First-principles data

| Formula | Space group | Case | Method | Remark | Result |
|---|---|---|---|---|---|
| amorphous InGaZnO$_{4}$ quenched at 270 K/ps | - | Zn atom (bonded to 4 O at 1.94 to 2.10 Å), defect-free, quenched sample 3 | r2SCAN | such values missed their lab check; a learned potential made the glass | C_Q(⁶⁷Zn) 25.1 MHz; electric field gradient asymmetry parameter 0.38 |
| a-SiO$_{2}$ (4.1 OH/nm²) | - | reaction [C4H9O3P]H* + HfCl4 → [C4H9O3P]HfCl3* + HCl at a full inhibitor layer of butylphosphonic acid (bound by BuPO3H2 + OH* → PC4H10O3* + H2O; 3.4 per nm²), 1.45 nm² cell | optB88-vdW//r2SCAN+rVV10 | not checked against measurements; a chelated product may be lower; one patch of a glass that a learned potential made; the slab has a lower form | adsorbed-product state energy with respect to the isolated reactants -1.26 eV |
| aqueous-phase C$_{2}$H$_{9}$N$_{2}$⁺ | - | singlet, protonated at amine N; ligand, in any protonation state: ethylenediamine | ωB97M-V/SMD//B3LYP-D4 with no outer waters | - | ε$_{HOMO}$ -9.733 eV; orbital energy of the possibly diffuse LUMO 1.189 eV; solvation free energy (continuum model) -287.6 kJ mol⁻¹; dipole moment μ about the centre of mass 4.80 D |
| HCl-exposed a-HfO$_{2}$ (initially 6.7 OH/nm²), HCl uptake 6.7 nm⁻² | - | reaction HCl(g) → HCl(surface, split or whole), 1.20 nm² cell | RPA@PBEsol//r2SCAN+rVV10 | not checked against measurements; a rebuilt layer, which a real surface needn't reach; one patch of a glass that a learned potential made | coverage-averaged reaction energy, 0 → this coverage -0.90 eV |
| gaseous (cyclopentadienyl)tris(dimethylamido)zirconium (ZrCp(NMe2)3) | - | Zr atom (bonded to 3 N and 5 C), isolated molecule | PBEsol ΔSCF on r2SCAN+rVV10 geometries | its lab check passed, but lacked some of these elements; less sure for a transition metal in a compound | Zr 3d5/2 CLS relative to Zr coordinated to 4 Cl in an isolated ZrCl$_{4}$ molecule -3.77 eV |
| bare GaN(10$\bar{1}$0) slab | - | etch step *GaCl + HCl(g) → *GaCl-Cl + H (on 1 N) (HCl splitting its H-Cl bond; once the site has reacted with 1 HCl), 0.99 nm² cell | RPBE//r2SCAN+rVV10 | not checked against measurements; other bonds change too | reaction energy ΔE$_{r}$ (product relative to isolated reactants) -1.91 eV |
| atomic Cl adsorbed on a free monolayer of h-BN | - | coverage 0.74 per nm² | rev-vdW-DF2//r2SCAN+rVV10 | not checked against measurements | ΔE$_{ads}$ (negative means binding) -0.73 eV; binding energy relative to ½ Cl$_{2}$ (negative = more stable than ½ Cl$_{2}$) 0.69 eV |
| Si substituting for Ti at the coincidence interface of C54 TiSi2(001) with bcc Ta(110) | - | substituting on the most compressed Ti site, one antisite atom per 1.18 nm², matched at 6:15 surface cells, rotated by 10.7°, Ta strained by 1.6% and 0.2%, with a the shortest axis and c the longest | r2SCAN | not checked against measurements; an idealized interface, with no sites tried inside the Ta | E$_{seg}$ vs. substitutional solute in bulk TiSi$_{2}$ (E$_{seg}$ < 0: segregation favored) -1.45 eV |
| amorphous phase of In-Ga-Zn-O with 2:1:1 cation stoichiometry | - | O atom (bonded to 2 In and 2 Zn; 3.91 Å from the defect) at interstitial H (charge -1; as H on metal; nearest metals Zn at 1.6 Å, Ga at 1.8 Å, In at 3.0 Å, In at 3.2 Å and Zn at 3.3 Å) | r2SCAN | not checked against measurements; a learned potential made the glass; usually not the lowest form at this charge; without the cell's charged background, about 0.2 eV higher per unit of positive charge; with the core hole its sign may differ | O 1s XPS binding energy shift (initial-state approximation) referenced to the mean of all O sites in the defect-free film -0.20 eV; O 1s binding energy shift in the initial-state approximation, relative to the same atom without the defect -0.03 eV |
| SiCl4 adsorbed on hydroxylated monoclinic ZrO2(001), with 7.5 bridging OH per nm² | - | coverage 0.93 per nm², intact | r2SCAN+rVV10 | not checked against measurements | ΔE$_{ads}$ (negative means binding) -1.65 eV |
| isolated system of one neutral neon atom and one neutral lutetium atom | - | lowest electronic state found | scalar-relativistic r2SCAN | - | energy of the highest occupied orbital at an internuclear distance of 0.25 Å -3.11 eV; energy of the highest occupied orbital at an internuclear distance of 0.3 Å -3.35 eV; energy of the highest occupied orbital at an internuclear distance of 0.35 Å -4.36 eV; energy of the highest occupied orbital at an internuclear distance of 0.4 Å -5.44 eV; energy of the highest occupied orbital at an internuclear distance of 0.45 Å -4.56 eV; energy of the highest occupied orbital at an internuclear distance of 0.5 Å -3.80 eV |
| amorphous phase of In-Ga-Zn-O with 3:2:1 cation stoichiometry | - | O atom (bonded to 1 In, 1 Ga and 1 Zn; 3.21 Å from the defect) at an O vacancy holding one H (charge -1; as H on metal; the missing O was bonded to 2 In and 1 Zn; nearest metals In at 2.0 Å, Zn at 2.3 Å, In at 2.5 Å, Ga at 2.8 Å and Ga at 3.4 Å) | r2SCAN | not checked against measurements; a learned potential made the glass; it may ionize in a larger cell; metals trap two of the electrons, and in HSE06 such forms are almost never as stable as charge +1; without the cell's charged background, about 0.2 eV higher per unit of positive charge; with the core hole its sign may differ | O 1s XPS binding energy shift (initial-state approximation) referenced to the mean of all O sites in the defect-free film -0.20 eV; O 1s binding energy shift in the initial-state approximation, relative to the same atom without the defect 0.21 eV |
| gas-phase ion-pair formation e⁻ + RuCp(allyl)(CO) → Ru(allyl)(CO)⁺ + Cp⁻ + e⁻ | - | - | ωB97M-V//ωB97X-D3(BJ) | not checked against measurements | E$_{th}$ (thermochemical, 0 K) 9.47 eV |
| TaN | P-6m2 | O trapped at a vacancy of Ta, O next to 2 Ta and 4 N | r2SCAN | rough, from a coarse k-mesh | V$_{rel}$ 2.6 Å3 |
| ferroelectric lithium metatantalate | - | Ru incorporated on the Li sublattice ($\mathrm{Ru_{Li}}$) | r2SCAN with HSE06 band edges | less sure for a partly filled d or f shell; an unsure finite-size correction; the host's gap is unsure | ε(+4/+3) − E$_{v}$ 2.08 eV; E$_{c}$ − ε(+4/+3) 3.36 eV |
| 4H-SiC(0001), with one H on each top Si atom, after adsorbing 2.0 H per nm² | - | 0.98 nm² cell | r2SCAN+rVV10 | a rebuilt layer, which a real surface needn't reach; on the hexagonally stacked one of this polytype's two terraces | mean atoms-in-molecules (AIM) charge by Bader partitioning for added H with Si coordination number 1 -0.73 e; mean length of the H-Si bonds formed by added H with Si coordination number 1 1.446 Å |
| aqueous-phase ligand exchange [Cu(H$_{2}$O)$_{4}$]⁺ + C$_{2}$H$_{3}$O$_{2}$⁻ → [Cu(C$_{2}$H$_{3}$O$_{2}$)(H$_{2}$O)] + 3 H$_{2}$O | - | ligand, in any protonation state: acetate | ωB97M-V/SMD//B3LYP-D4 with 12 explicit outer waters | this method missed its lab check; the method's mean absolute error on like measurements is 1.8 log units | log10 K$_{assoc}$ at T = 25 °C 1.6; standard Gibbs free energy of reaction at 25 °C -9.3 kJ mol⁻¹ |
| NbAs | I41md | free-standing 1.77 nm thick (001) film, 12 atomic layers, unlike faces with the top one Nb-terminated, with 8.3 O atoms/nm² adsorbed in an ordered layer on the top face, 300 K, current along the more conductive in-plane <100> axis, by projection on atomic spheres | r2SCAN | - | proportion of the total ballistic conductance G$_{bal}$ in the oxygen adlayer 1.8 %; fraction of the ballistic conductance carried by layer 1 from the top (Nb) 38.6 %; fraction of the ballistic conductance carried by layer 2 from the top (As) 1.7 %; fraction of the ballistic conductance carried by layer 3 from the top (Nb) 8.5 %; fraction of the ballistic conductance carried by layer 4 from the top (As) 0.8 %; fraction of the ballistic conductance carried by layer 5 from the top (Nb) 6.9 % |
| bare TiN(100) slab | - | MoO2Br2 adsorbed, 1.16 nm² cell | rev-vdW-DF2//r2SCAN+rVV10 | not checked against measurements | energy of molecular adsorption, with negative values meaning bound -4.15 eV |
| carbon (C) | Fd$\bar{3}$m, No. 227 | Shockley partial with its Burgers vector at 90° to the dislocation line, Burgers vector 1/6⟨112⟩, line along ⟨110⟩, glide plane (111), core structure: glide set, with the double-period reconstruction, dipole array with cores 12 Å apart | r2SCAN | not checked against measurements | d$_{min}$(C-C) at the core 1.48 Å; maximum C–C bond length at the dislocation core 1.71 Å |
| forward reaction of the aqueous equilibrium HF + [BF$_{2}$(OH)$_{2}$]⁻ ⇌ H$_{2}$O + [BF$_{3}$(OH)]⁻ | - | undissociated molecules at 1 mol/L in pure water, no explicit solvent | DLPNO-CCSD(T)/CBS//B3LYP-D4 plus ωB97M-V/SMD solvation | ωB97M-V favors borates' fluorination far too much, to judge by measurements; the continuum hydrates HF too weakly | reaction free energy at 25 °C -51.4 kJ mol⁻¹ |
| Ru(0001), with a full layer of H in fcc hollows | - | C atom (bonded to 3 H, and to 3 Ru of the surface) of intact adsorbed CH2, coverage 0.99 per nm² | r2SCAN on r2SCAN+rVV10 geometries | a bond of the surface opens | atoms-in-molecules (AIM) charge on C in the ground state -0.48 e; Bader charge on C in the core-hole state, including the charge of the hole -1.18 e; Bader electrons gained by the adsorbate upon core-hole creation (overestimates the charge transfer) 0.65 |
| Ge dangling bond (backed by two Si and one Ge) with added H near the interface of SiO2 on relaxed Si0.75Ge0.25(001) | - | 1.4 Å into the Si0.75Ge0.25 from interface 1 | HISS | one site in one model; a lower structure may be missing; the same calculation in HSE06 missed its lab check | energy of reaction for passivation, with the atomic chemical potential fixed by H$_{2}$ molecules and E$_{F}$ at the centre of the Si$_{0.75}$Ge$_{0.25}$ band gap (negative if energy is released) -0.87 eV |
| rutile modification of TiO$_{2}$ | - | (101) film clamped to the lattice of RhO2, space group P21/c, the ideal rutile cell's axes | PBEsol | not checked against measurements | a 4.610 Å; b lattice parameter 4.467 Å; lattice constant c 2.951 Å; V$_{f}$.u. 30.39 Å3; maximum angular distortion of the unit cell from 90° 1.1 deg |
| H-terminated Si(100)-(2×1) (one H per dimer atom) | - | recoil ejection of H from the surface, kick 25° from the outward normal at a random open azimuth to the H atom, which has 1 H-Si bond to the surface and is outermost, 1.18 nm² cell at 0 K | r2SCAN molecular dynamics | this method missed its lab check on differences between elements' cohesive energies; from the kinematics of one elastic head-on hit from behind, so not a sputtering threshold | E$_{min}$ for He ions to deliver the threshold recoil 5.86 eV; E$_{min}$ for Ne ions to deliver the threshold recoil 20.8 eV; E$_{min}$ for Ar ions to deliver the threshold recoil 39.2 eV; E$_{min}$ for Kr ions to deliver the threshold recoil 80.1 eV; E$_{min}$ for Xe ions to deliver the threshold recoil 124 eV; minimum electron kinetic energy needed to reach the recoil threshold 1.73 keV |
| wurtzite Al$_{0.67}$Sc$_{0.33}$N(0001) capacitor with short-circuited Nb(110) electrodes | - | 8 cation planes thick, ordered alloy with zigzag chains of the rarer cation, bcc Nb strained to fit the film, abrupt single-domain model | TASK on r2SCAN+rVV10 geometries | the same calculation in HSE06 missed its lab check; the electrode is strained by up to 5.1% | electron Schottky barrier height with polarization pointing away from the interface 1.04 eV; electron barrier height for polarization directed toward the interface 1.17 eV; depth of the valence-band maximum below the electrode Fermi level (P away from the interface) 2.91 eV; φ$_{Bp}$ at the interface where P points from the film into the electrode 2.77 eV |
| polar Pca2_1 ZrO$_{2}$(001) slab between the (111) faces of two palladium electrodes shorted together | - | 8 cation planes thick, fcc Pd strained to fit the film, abrupt single-domain model, polarization counted from cubic fluorite, planes counted from the interface that the polarization points away from | r2SCAN+rVV10 | not checked against measurements; the electrode is strained by up to 5.9% | PDOS of cation plane 1 at the Fermi level 0.045 per eV per cation; PDOS of cation plane 2 at the Fermi level 0.0024 per eV per cation; PDOS of cation plane 3 at the Fermi level 0.00016 per eV per cation; PDOS of cation plane 4 at the Fermi level 1.4e-05 per eV per cation; PDOS of cation plane 5 at the Fermi level 3e-05 per eV per cation; PDOS of cation plane 6 at the Fermi level 0.00043 per eV per cation |
| polar orthorhombic (Pca21) ZrO2 with Gd on 6.25% of the cation sites and compensating vacancies on 1.56% of the O sites | - | clamped to the polar phase's (111) plane at -2% biaxial strain, in its own lowest orientation, one quasi-random Zr30Gd2O63 cell | HSE06 on r2SCAN+rVV10 geometries | not checked against measurements; the polar phase is strongly distorted; the best-oriented polar phase is strongly distorted | energy difference from the polar Pca2_1 film, E − E$_{film}$(Pca2_1) 0.0 meV per formula unit |
| loss of a neutral Ag atom on electron ionization of gaseous Ag(PF$_{3}$) to leave PF$_{3}$⁺ and 2 free electrons | - | - | CCSD(T)//ωB97X-D3(BJ) | not checked against measurements | E$_{th}$ (thermochemical, 0 K) 11.38 eV |
| an O vacancy near the interface of amorphous SiO2 on amorphous InGaZnO4 (model 2) | - | 6.6 Å into the amorphous InGaZnO4 from interface 1, total charge +2, reaction: H in the O vacancy + H on a nearby anion → the vacancy + H2 | HISS | one path at one site in one model; the reactants have a lower arrangement; not checked against measurements | forward energy barrier 1.62 eV |
| reaction Ir(EtCp)(cod)* + H* → Ir(cod)* + EtCpH* on Al/Ir-terminated IrAl(110) | - | EtCpH: 1-ethylcyclopentadiene, cod: 1,5-cyclooctadiene | RPBE//rev-vdW-DF2 | this method puts whole depositions too far uphill | surface reaction energy ΔE, each adsorbate in its own cell -1.37 eV |
| copper (Cu) | Fm$\bar{3}$m, No. 225 | free-standing (110) nanofilm (thickness 0.76 nm), 6 atomic layers, with 5.5 Cl atoms/nm² adsorbed in an ordered layer on the top face | RPBE on rescaled r2SCAN geometries | - | density of states at the Fermi energy per conductor atom 0.330 states/(eV atom) |